Computed values

We ran r²SCAN+rVV10 on La4P2Cl3 in P-3m1 and found that its interband ε2 (0.5 eV) is 28, its interband ε2 (0.75 eV) is 7.5, its interband ε2 (1 eV) is 5.7, its interband ε2 (1.25 eV) is 14, its interband ε2 (1.5 eV) is 3.4 and its interband ε2 (2 eV) is 1.1.
We ran r²SCAN on HfNbMoIr in F-43m and found that its interband ε2 (0.5 eV) is 34, its interband ε2 (0.75 eV) is 35, its interband ε2 (1 eV) is 45, its interband ε2 (1.25 eV) is 34, its interband ε2 (1.5 eV) is 34 and its interband ε2 (2 eV) is 30.
When ZrAgB in P-3m1 is calculated with r²SCAN, the interband ε2 (0.5 eV) is 132, the interband ε2 (0.75 eV) is 65, the interband ε2 (1 eV) is 32, the interband ε2 (1.25 eV) is 29, the interband ε2 (1.5 eV) is 27 and the interband ε2 (2 eV) is 14.
When SrCaGaGe in Amm2 is calculated with r²SCAN, the interband ε2 (3 eV) is 12 and the interband ε2 (5 eV) is 5.4.
When WMo in P4/nmm is calculated with r²SCAN, the interband ε2 (0.5 eV) is 30, the interband ε2 (0.75 eV) is 25, the interband ε2 (1 eV) is 21, the interband ε2 (1.25 eV) is 18, the interband ε2 (1.5 eV) is 20 and the interband ε2 (2 eV) is 30.
We ran r²SCAN on LaYAl4 in F-43m and found that its interband ε2 (0.5 eV) is 48, its interband ε2 (0.75 eV) is 53, its interband ε2 (1 eV) is 47, its interband ε2 (1.25 eV) is 33, its interband ε2 (1.5 eV) is 35 and its interband ε2 (2 eV) is 28.
We ran r²SCAN on D022 NbAl3 and found that its interband ε2 (3 eV) is 33 and its interband ε2 (5 eV) is 16.
When Mg4Au3As in R-3m is calculated with r²SCAN, the interband ε2 (3 eV) is 8.2 and the interband ε2 (5 eV) is 4.3.
When Li3In2 in R-3m is calculated with r²SCAN, the interband ε2 (3 eV) is 20 and the interband ε2 (5 eV) is 2.9.
When Y2Pd2In in Cmmm is calculated with r²SCAN, the interband ε2 (3 eV) is 12 and the interband ε2 (5 eV) is 7.1.
When Zr5Ru4Al in P4/mmm is calculated with r²SCAN, the interband ε2 (3 eV) is 21 and the interband ε2 (5 eV) is 13.
We ran r²SCAN on LaRh3Sn2 in P6mm and found that its interband ε2 (0.5 eV) is 22, its interband ε2 (0.75 eV) is 17, its interband ε2 (1 eV) is 28, its interband ε2 (1.25 eV) is 31, its interband ε2 (1.5 eV) is 23 and its interband ε2 (2 eV) is 14.